We ran r²SCAN on NbTa$_2$K$_3$O$_9$ in P4/mmm (+6.75% shear strain between [100] and [001]) and found that its ΔE vs. the undeformed cell is 19.18 meV atom⁻¹ and its shear stress is 7.189 GPa.